a free-standing (011) film of 4 cation layers cut from polar orthorhombic (Pca21) Hf0.5Zr0.5O2, polar axis c, Hf and Zr in alternate planes, 1×2 cell, with 1 × (O²⁻ added on the positive face and O²⁻ taken off on the negative face) per 75 Å² cell, faces named by its polarization as cut
functional: r2SCAN+rVV10
remark: not checked against measurements; the film left that phase as it relaxed, and what it became depends on the search; the k-mesh can miss a band edge
ionisation energy (polarization's positive face): 6.61 eV
ionisation energy (polarization's negative face): 5.87 eV
electron affinity (polarization's positive face): 2.76 eV
electron affinity (polarization's negative face): 2.02 eV
computed band gap (counting any surface states): 3.85 eV

fcc Ir(110) with one adsorbed N atom per cell, 125 Å² surface cell
functional: PBEsol + spin-orbit coupling + Boltzmann transport
remark: the same calculation in r2SCAN missed its lab check
diffuseness 1 - p of electron scattering (share of drift momentum lost, 0 if specular): 0.557
added resistivity times thickness per surface of a thick film (averaged over current directions): 4.09 μΩ cm nm
added resistivity times thickness per surface of a thick film (current along [1-10]): 3.31 μΩ cm nm
added resistivity times thickness per surface of a thick film (current along [001]): 4.87 μΩ cm nm
diffuse-scattering cross-section per defect: 15.2 Å²
rise in resistivity times thickness over the clean surface's, scaled to one defect per nm²: 1.11 μΩ cm nm

layered hexagonal (held flat) Al0.67Sc0.33N with B on 16.7% of the cation sites, clamped to the wurtzite phase's (0001) plane at -1% biaxial strain, one quasi-random Al24Sc16B8N48 cell
functional: r²SCAN
remark: not checked against measurements
lattice constant a: 3.189 Å
lattice constant c: 4.832 Å

hydroxylated m-ZrO2(-111) with 4.5 bridging OH/nm², reaction O-H* + Zr(NMe2)4 → O-Zr(NMe2)3* + HNMe2 (Zr(NMe2)4 = tetrakis(dimethylamido)zirconium) at a full inhibitor layer of (dimethylamino)trimethylsilane (bound by SiMe3(NMe2) + H* → SiC3H9* + C2H7N; 3.0 per nm²), 1.33 nm² surface unit cell
functional: optB88-vdW//r2SCAN+rVV10
remark: not checked against measurements
reaction energy (from the separated reactants to the adsorbed products): 2.60 eV
reaction energy (from the separated reactants to the separated products): 1.41 eV

CH2CHCCH2* → CH2CHCCH* + H* on Rh(211)
functional: r2SCAN+rVV10//rev-vdW-DF2
remark: the same calculation in rev-vdW-DF2 missed its lab check; the slab's lower magnetic state isn't used
activation barrier from the adsorbed reactant: 0.28 eV

the gas-phase dissociative ionization e⁻ + SiCl(NH2)3 → Si(NH2)3⁺ + Cl + 2 e⁻
functional: CCSD(T)//ωB97X-D3(BJ)
remark: not checked against measurements
thermochemical threshold energy at 0 K: 10.47 eV

monoclinic Ga2O3 (β phase, C2/m) with a substitutional Sb density of 9.5×10²⁰/cm³ (2.5% of the Ga lattice sites), charge-neutral periodic doping, site bonded to 6 oxygen atoms, cell fixed to the undoped r2SCAN lattice, dopant site symmetry m, no spin-orbit interaction
functional: LAK on r2SCAN geometries
remark: not checked against measurements; the conduction band edge is ill-defined
shift on doping of the lowest level into which the conduction band edge splits: -1.020 eV
spectral weight of the lowest level into which the conduction band edge splits: 37 %
shift on doping of the second-lowest level into which the conduction band edge splits: 0.411 eV
spectral weight of the second-lowest level into which the conduction band edge splits: 63 %

α-quartz SiO2 in P3221, #154, substitutional nitrogen impurity at the oxygen site neighboring a substitutional arsenic impurity at the silicon site, charge -1, spin 1/2, about C1 symmetry, nucleus: N with 1 Si at 1.64 Å and 1 As at 1.70 Å, part of the defect, 1.7 Å from the atom with the most spin
functional: r2SCAN on HSE06 geometries
remark: this charge is never the stable one
quadrupole coupling eQVzz/h of ¹⁴N: 2.95 MHz
net spin on the atom (in its Voronoi cell): 0.101 electrons

pristine NiSi(010) in the Pnma setting, where b is the smallest lattice parameter, reaction [C4H9S]* + HfCl4 → Cl* + [C4H9S]HfCl3 at a full inhibitor layer of butanethiol (bound by BuSH → C4H9S* + H*; 4.4 per nm²), less one molecule per cell,, 1.13 nm² surface unit cell
functional: optB88-vdW//r2SCAN+rVV10
remark: not checked against measurements; from a constrained structure, not a true saddle; the reference layer relaxed to a lower form; the slab has a lower form
transition-state energy (relative to the separated reactants): -0.78 eV
activation barrier (from the adsorbed state): 0.57 eV

Al(CH3)2Cl(ads) → Al(CH3)2(ads) + Cl(ads) on Al-terminated Al3Ti(110)
functional: harmonic transition-state theory on r2SCAN+rVV10//rev-vdW-DF2
remark: the same calculation in rev-vdW-DF2 missed its lab check on barriers; an adsorbate has partly split; only an estimate, as no saddle converged
log10 of the forward rate constant in s⁻¹ (200 °C): 13.0
log10 of the forward rate constant in s⁻¹ (300 °C): 13.1
log10 of the forward rate constant in s⁻¹ (400 °C): 13.1

fluorinated beta-Ga2O3(010), 11.6 F/nm², ligand transfer F* + AlCl(CH3)2 → CH3* + AlFCl(CH3), which hands CH3 to a top Ga atom (originally bonded to 3 F and 2 O), surface unit cell of 1.37 nm²
functional: ωB97M-V//r2SCAN+rVV10
remark: r2SCAN+rVV10 missed its lab check on barriers; a higher saddle may lie on the way; the saddle covers only a later part of the step; the saddle covers only part of the step; the saddle may be that of another motion; the surface is metastable, as it has a lower form
reverse barrier (from the adsorbed products): 0.26 eV

near-interfacial V_O defect with one H atom added, a-HfO2 on a-InGaZn4O7, within non-crystalline InGaZn4O7, 0.6 Å from interface no. 1
functional: HSE
remark: one site in one model; the passivant doesn't stay bonded at the defect; its depth differs with its charge; this method missed its lab check
isotropic Ga-69 hyperfine coupling of the atom with the most spin (charge state +2): 2338.4 MHz

an interstitial N2 molecule in amorphous In-Ga-Zn oxide (In:Ga:Zn = 2:1:1), at a site beside a void where it rests at charge 0 as an N2 molecule, with N bonded to no metal, and N bonded to no metal, Fermi level at the conduction band minimum, against N2 gas
functional: DD-PBE0
remark: a learned potential made the glass; not checked against measurements; without dispersion; one site in one model
formation energy (charge 0): 0.17 eV

TaH(CH3)3Cl(ads) → Ta(CH3)3Cl(ads) + H(ads) on Al-terminated Al3Ta(110)
functional: rev-vdW-DF2
remark: this method missed its lab check
activation barrier from the adsorbed reactant: 0.57 eV

interstitial H near the interface of amorphous Al2O3 on amorphous InGa3Zn2O8, 0.6 Å into the amorphous InGa3Zn2O8 from interface 1, bonded to 1 O at charge +1, bonded to 1 Zn at charge -1
functional: TASK
remark: one site in one model; one charge is only metastable; its depth differs with its charge; the same calculation in HSE06 missed its lab check
transition level above valence band of amorphous InGa3Zn2O8 (+1/0): 4.79 eV

initially bare Cu(110), after adsorbing 2.8 N per nm², reaction 1/2 N2(g) → N(surface), 0.72 nm² cell
functional: rev-vdW-DF2//r2SCAN+rVV10
remark: r2SCAN+rVV10 missed its lab check
mean reaction energy (from zero up to this coverage): 0.81 eV
mean reaction energy (from 1.4 per nm² up to this coverage): 0.70 eV

gas-phase electron-impact dissociative ionization ScOF + e⁻ → F⁺ + ScO + 2e⁻
functional: ωB97M-V//ωB97X-D3(BJ)
remark: not checked against measurements
thermochemical threshold energy at 0 K: 23.52 eV

dissociation of an isolated GaOBr molecule into GaBr and O⁻ upon capture of a free electron
functional: PBE0-D3(BJ)//ωB97X-D3(BJ)
remark: not checked against measurements
thermochemical threshold energy at 0 K: 1.61 eV

gas-phase dissociative electron attachment e⁻ + ScCl2(NEtMe) → ScCl2⁻ + NEtMe
functional: PBE0-D3(BJ)//ωB97X-D3(BJ)
remark: not checked against measurements
thermochemical threshold energy at 0 K: 2.34 eV

monoclinic P21/c HfO2, on a (111) polar-phase template at 0% epitaxial strain, each phase in its own minimum-energy orientation
functional: DFT-LDA
remark: not checked against measurements; the monoclinic phase is strongly distorted
shortest edge of the pseudocubic cell: 5.012 Å
middle edge of the pseudocubic cell: 5.120 Å
longest edge of the pseudocubic cell: 5.333 Å

amorphous Si3N4 surface with 4.3 NH2 nm⁻² and 4.3 NH nm⁻², tricarbonyl(2,3-dimethylbutadiene)ruthenium adsorbed on a full inhibitor layer of acetylacetone (enol) (bound by Hacac + NH2* → C5H7O2* + NH3; 3.4 per nm²), less one molecule per cell,, 1.16 nm² surface unit cell
functional: transition-state theory on HSE06-D3(BJ)//r2SCAN+rVV10
remark: not checked against measurements; one patch of a glass that a learned potential made; the slab has a lower form; with estimated vibrations
Arrhenius activation energy of molecular desorption (250 °C): 0.59 eV
log10 of the rate constant of molecular desorption in s⁻¹ (150 °C): 11.4
log10 of the rate constant of molecular desorption in s⁻¹ (250 °C): 12.7

gaseous HfCpF2⁻, singlet, anion of: (cyclopentadienyl)difluorohafnium
functional: PBE0-D3(BJ)//ωB97X-D3(BJ)
electronic energy of the triplet relative to the singlet: 0.43 eV

CuAu-I GaAlAs2, substitutional silicon impurity at the arsenic site, chemically ordered alloy
functional: DD-RSH-CAM
remark: this method missed its lab check
highest stable charge: 0.00 e
lowest stable charge: -1 e

amorphous In-Ga-Zn oxide (In:Ga:Zn = 1:1:2), O atom (bonded to 1 Ga and 3 Zn at 1.82 to 2.22 Å), defect-free, quenched sample 4
functional: r²SCAN
remark: such values missed their lab check; a learned potential made the glass
quadrupole coupling C_Q of ¹⁷O: -2.62 MHz
field-gradient asymmetry η: 0.39